## wurtzite AlN with Zn on 8.33% of the cation sites and Zr on 8.33% of the cation sites, (0001) film at -2% biaxial strain, one quasi-random Al40Zn4Zr4N48 cell
DFT-PBEsol results
remark: not checked against measurements
a-axis lattice parameter: 3.108 angstrom
c-axis length: 5.090 angstrom

## zinc blende AlN with Sc on 25% of the cation sites, stress-free, one quasi-random Al36Sc12N48 cell
DFT (r2SCAN) results
a-axis lattice parameter: 4.496 angstrom